- zincblende boron monophosphide, Si_B center, dopant-favourable growth limit, (Δμ_Si, Δμ_B) = (-0.25, -0.85) eV with respect to the elements: r2SCAN with HSE06 band edges + a hydrogenic model with r2SCAN's band mass (remark: not checked against measurements) formation energy with Fermi level at valence band top (charge 0) 2.34 eV
- tetragonal PbTiO3 (P4mm), Sn on Ti's site, in the growth that favours it most, with chemical potentials relative to the elements of -3.41 eV for Sn and -7.96 eV for Ti: r2SCAN with HSE06 band edges (remark: not checked against measurements) formation energy with Fermi level at valence band top (charge 0) 0.50 eV, formation energy with Fermi level in mid gap 0.50 eV
- zircon-type hafnium(IV) silicate, Mo_i center, best-case growth conditions for incorporation, μ_Mo = 0 eV with the elemental standard state as zero: r2SCAN with HSE06 band edges (remark: a lower state may be missing; not checked against measurements) formation energy with Fermi level at valence band top (charge -4) 31.53 eV, formation energy with Fermi level in mid gap 5.99 eV
- 2H-moly disulfide (P63/mmc, #194), N_i center, best-case growth conditions for incorporation, μ_N = -1.03 eV with the elemental standard state as zero: r2SCAN+rVV10 with HSE06 band edges (remark: a lower state may be missing; not checked against measurements) formation energy with Fermi level at valence band top (charge +1) 3.72 eV, formation energy with Fermi level at valence band top (charge 0) 3.64 eV, formation energy with Fermi level at valence band top (charge -1) 4.31 eV, formation energy with Fermi level in mid gap 3.57 eV
- ferroelectric orthorhombic hafnium(IV) oxide, Ru_i center, best-case growth conditions for incorporation, μ_Ru = 0 eV with the elemental standard state as zero: r2SCAN with HSE06 band edges (remark: a lower state may be missing; an unsure finite-size correction; not checked against measurements) formation energy with Fermi level at valence band top (charge +5) -4.09 eV, formation energy with Fermi level at valence band top (charge +4) -3.53 eV
- rhombohedral dibismuth tritelluride, F_Te center, Wyckoff site 3a, coordination number 6 with Bi ligands, mean distance 3.27 Å, optimal growth conditions for this dopant, elemental-referenced chemical potentials -3.57 eV (F) and -0.45 eV (Te): r2SCAN+rVV10 with HSE06 band edges (remark: not checked against measurements) formation energy with Fermi level at valence band top (charge +1) 0.68 eV, formation energy with Fermi level at valence band top (charge 0) 1.48 eV, formation energy with Fermi level at valence band top (charge -1) 2.05 eV, formation energy with Fermi level in mid gap 1.10 eV
- ordered Ge0.25Si0.75 (P-4m2, #115), Sb_Ge center, ordered alloy, at the chemical-potential limit that minimizes the defect formation energy, μ_Sb = 0 eV and μ_Ge = 0 eV referenced to the elements: r2SCAN with HSE06 band edges + a hydrogenic model with r2SCAN's band mass (remark: not checked against measurements) formation energy with Fermi level at valence band top (charge 0) 1.09 eV
- 2H-tungsten(IV) selenide, Be_W center, atoms exchanged with reservoirs of the pure elements: DFT-HSE06 (remark: a hybrid suits this metal reservoir poorly; not checked against measurements) formation energy with Fermi level at valence band top (charge 0) 4.12 eV
- alpha-GeTe (R3m), Ta on Ge's site, in the growth that favours it most, with chemical potentials relative to the elements of -1.33 eV for Ta and 0 eV for Ge: r2SCAN+rVV10 with HSE06 band edges (remark: not checked against measurements) formation energy with Fermi level at valence band top (charge +3) 1.69 eV, formation energy with Fermi level at valence band top (charge +2) 1.87 eV, formation energy with Fermi level at valence band top (charge +1) 2.07 eV, formation energy with Fermi level at valence band top (charge 0) 2.63 eV, formation energy with Fermi level at valence band top (charge -1) 3.08 eV, formation energy with Fermi level at valence band top (charge -3) 4.93 eV
- ferroelectric LiNbO3 (R3c), Na on Nb's site, in the growth that favours it most, with chemical potentials relative to the elements of -2.69 eV for Na and -7.72 eV for Nb: r2SCAN with HSE06 band edges (remark: not checked against measurements) formation energy with Fermi level at valence band top (charge +3) 1.53 eV, formation energy with Fermi level at valence band top (charge +1) 4.43 eV, formation energy with Fermi level at valence band top (charge 0) 6.14 eV, formation energy with Fermi level at valence band top (charge -1) 8.33 eV, formation energy with Fermi level at valence band top (charge -2) 10.77 eV, formation energy with Fermi level at valence band top (charge -4) 13.67 eV
- diamond (carbon), Br_C center, dopant-favourable growth limit, (Δμ_Br, Δμ_C) = (-1.08, 0.12) eV with respect to the elements: r2SCAN with HSE06 band edges (remark: not converged with the cell's size; an unsure finite-size correction; not checked against measurements) formation energy with Fermi level at valence band top (charge +3) 14.97 eV, formation energy with Fermi level at valence band top (charge +2) 15.35 eV
- B-ditantalum pentoxide (C2/c, #15), P_i center, best-case growth conditions for incorporation, μ_P = -0.21 eV with the elemental standard state as zero: r2SCAN with HSE06 band edges (remark: a lower state may be missing; not checked against measurements) formation energy with Fermi level at valence band top (charge +3) -7.49 eV, formation energy with Fermi level at valence band top (charge +1) 1.00 eV, formation energy with Fermi level at valence band top (charge 0) 4.90 eV, formation energy with Fermi level at valence band top (charge -1) 8.27 eV, formation energy with Fermi level at valence band top (charge -3) 17.35 eV
- hawleyite (cadmium monosulfide), C_Cd center, dopant-favourable growth limit, (Δμ_C, Δμ_Cd) = (0, -1.61) eV with respect to the elements: r2SCAN with HSE06 band edges (remark: not checked against measurements) formation energy with Fermi level at valence band top (charge +2) 2.01 eV, formation energy with Fermi level at valence band top (charge +1) 3.05 eV, formation energy with Fermi level at valence band top (charge 0) 4.70 eV, formation energy with Fermi level at valence band top (charge -1) 6.99 eV, formation energy with Fermi level at valence band top (charge -2) 9.58 eV, formation energy with Fermi level in mid gap 4.10 eV
- wurtzite AlN (P63mc), Li on Al's site, in the growth that favours it most, with chemical potentials relative to the elements of -0.56 eV for Li and -2.23 eV for Al: r2SCAN with HSE06 band edges + a polaron self-interaction correction (remark: not checked against measurements) formation energy with Fermi level at valence band top (charge -1) 5.70 eV
- ordered In0.75Al0.25As (P-43m, #215), Mg_In center, ordered alloy, at the chemical-potential limit that minimizes the defect formation energy, μ_Mg = -1.26 eV and μ_In = -0.66 eV referenced to the elements: r2SCAN+rVV10 with HSE06 band edges (remark: not checked against measurements) formation energy with Fermi level at valence band top (charge -1) 1.00 eV, formation energy with Fermi level in mid gap 0.49 eV
- zincblende carborundum, Sb_C center, dopant-favourable growth limit, (Δμ_Sb, Δμ_C) = (0, -0.59) eV with respect to the elements: r2SCAN with HSE06 band edges + a hydrogenic model with r2SCAN's band mass (remark: not converged with the cell's size; not checked against measurements) formation energy with Fermi level at valence band top (charge 0) 7.00 eV
- HfZrO4 (P21), interstitial Mg, an ordered alloy, in the growth that favours it most, with chemical potentials relative to the elements of -0.53 eV for Mg: r2SCAN with HSE06 band edges + a polaron self-interaction correction (remark: a lower state may be missing; not checked against measurements) formation energy with Fermi level at valence band top (charge +1) -0.15 eV
- elemental silicon, Mo_i center, best-case growth conditions for incorporation, μ_Mo = -1.41 eV with the elemental standard state as zero: r2SCAN with HSE06 band edges (remark: a lower state may be missing; the defect may not keep this charge in a larger cell; an unsure finite-size correction; not checked against measurements) formation energy with Fermi level at valence band top (charge +3) 4.20 eV
- disilicon dinitride oxide (Cmc21, #36), Bi_Si center, dopant-favourable growth limit, (Δμ_Bi, Δμ_Si) = (0, -1.69) eV with respect to the elements: r2SCAN with HSE06 band edges + a polaron self-interaction correction (remark: not converged with the cell's size; not checked against measurements) formation energy with Fermi level at valence band top (charge 0) 6.29 eV
- CuAu-ordered GaAlAs2 (P-4m2), Au on Al's site, an ordered alloy, in the growth that favours it most, with chemical potentials relative to the elements of 0 eV for Au and -1.17 eV for Al: r2SCAN with HSE06 band edges (remark: the defect may not keep this charge in a larger cell; not checked against measurements) formation energy with Fermi level at valence band top (charge +2) 1.95 eV
- ferroelectric LiTaO3 (R3c), interstitial Ar, in the growth that favours it most, with chemical potentials relative to the elements of 0 eV for Ar: r2SCAN with HSE06 band edges (remark: a lower state may be missing; the guest may have taken a host atom's site; an unsure finite-size correction; not checked against measurements) formation energy with Fermi level at valence band top (charge +4) -1.00 eV
- 2H-tungsten(IV) sulfide, K_W center, dopant-favourable growth limit, (Δμ_K, Δμ_W) = (-2.6, -2.74) eV with respect to the elements: r2SCAN+rVV10 with HSE06 band edges (remark: not converged with the cell's size; not checked against measurements) formation energy with Fermi level at valence band top (charge 0) 6.90 eV, formation energy with Fermi level at valence band top (charge -1) 7.27 eV, formation energy with Fermi level in mid gap 6.48 eV
- ScAl7N8 (Cm), interstitial Ta, an ordered alloy, in the growth that favours it most, with chemical potentials relative to the elements of -0.43 eV for Ta: r2SCAN with HSE06 band edges (remark: a lower state may be missing; the host itself is unstable; the chemical potentials are unsure; not checked against measurements) formation energy with Fermi level at valence band top (charge +2) 2.50 eV, formation energy with Fermi level at valence band top (charge +1) 5.99 eV, formation energy with Fermi level at valence band top (charge 0) 10.11 eV, formation energy with Fermi level at valence band top (charge -2) 19.27 eV, formation energy with Fermi level at valence band top (charge -3) 25.16 eV
- CdI2-type hafnium(IV) sulfide, C_i center, atoms exchanged with reservoirs of the pure elements: DFT-HSE06 (remark: a lower state may be missing; not checked against measurements) formation energy with Fermi level at valence band top (charge -2) 6.22 eV